Simulation summary

According to r2SCAN, ThC2N4 in R-3, rhombohedral has a heat of formation of -0.66 eV atom⁻¹.
At the HSE06 level, LaBaNaSiO5 in Ima2, orthorhombic shows a calculated direct band gap of 5.66 eV.
According to HSEsol, Sn16PbCd7Mg8P32 in P-4, tetragonal has a calculated energy gap of 0.72 eV.
At the r2SCAN level, the (20-21) surface of ZrNb6Al5 in P6/mmm shows a surface energy of 1.98 J/m².